DFT results

Q: What does DFT (r2SCAN) give for Ca2Au2Al6Si3 in I4mm?
A: The ΔH_f is -0.43 eV per atom.

Q: What does DFT (r2SCAN) give for Sr2ZnIn3 in No. 8?
A: The elastic tensor component C46 is 7.3 GPa.